Calculated properties

According to DFT-r2SCAN, a (0001)-oriented Ba2H3I surface (P-3m1) has a surface energy of 0.38 J/m². At the DFT-r2SCAN level, a (103)-oriented NaLaNb2O7 surface (I-4m2) shows a surface energy of 0.86 J/m². According to DFT-r2SCAN, a (21-31)-oriented ScCuSi surface (P-62m) has a surface energy of 1.75 J/m². At the DFT-r2SCAN level, a (331)-oriented cubic Laves phase CaPt2 surface shows a surface energy of 1.44 J/m². According to DFT-r2SCAN, the (012) surface of AlPSe2S2 (P222) has a surface energy of 0.21 J/m². According to DFT-r2SCAN, the (114) surface of TiMn2Ga5 (I4/mmm) has a surface energy of 1.06 J/m². According to DFT-r2SCAN, a (001)-oriented Hf4NiGa surface (P4/mcc) has a surface energy of 2.05 J/m². At the DFT-r2SCAN level, a (01-1)-oriented Li2SbS3 surface (P-1) shows a surface energy of 0.24 J/m². At the DFT-r2SCAN level, a (011)-oriented SrCo2H6 surface (Pmma) shows a surface energy of 0.66 J/m². According to DFT-r2SCAN, a (10-10)-oriented TaAu2 surface (P6/mmm) has a surface energy of 1.69 J/m². At the DFT-r2SCAN level, the (010) surface of TaCuAl (Amm2) shows a surface energy of 2.29 J/m². At the DFT-r2SCAN level, a (110)-oriented Rb2HgSnTe4 surface (I-42m) (remark: may be polar) shows a surface energy of 0.41 J/m². At the r²SCAN+rVV10 level, a (010)-oriented PON9 surface (P2_1/c) shows a surface energy of 0.17 J/m². According to r²SCAN+rVV10, a (010)-oriented Sr2Sn(OH)8 surface (P2_1/c) has a surface energy of 0.55 J/m². At the DFT-PBEsol level, the (0001) surface of Ti10Sn3Sb3 (P-62m) shows a surface energy of 1.48 J/m². According to DFT-r2SCAN, the (01-12) surface of Co4Ga3Ge (R3) has a surface energy of 1.71 J/m². According to DFT-r2SCAN, the (112) surface of Ti4Mn3Pt (Pmmm) has a surface energy of 1.94 J/m². At the DFT-r2SCAN level, the (0001) surface of Ca2Al3Si (P6/mmm) shows a surface energy of 0.97 J/m². According to DFT-r2SCAN, a (010)-oriented MnPd2 surface (Pnma) has a surface energy of 1.69 J/m². At the DFT-r2SCAN level, the (001) surface of L10 NiPt (P4/mmm) shows a surface energy of 2.37 J/m². At the DFT-r2SCAN level, a (210)-oriented Na3OCl surface (Pm-3m) shows a surface energy of 0.59 J/m². At the DFT-r2SCAN level, a (012)-oriented MnCoSi2 surface (P2_1) shows a surface energy of 1.92 J/m². According to DFT-r2SCAN, a (-111)-oriented PtSi3P2 surface (P1) (remark: may be polar) has a surface energy of 1.39 J/m². According to DFT-r2SCAN, a (101)-oriented Zr2Nb2C3 surface (C2/m) has a surface energy of 2.14 J/m².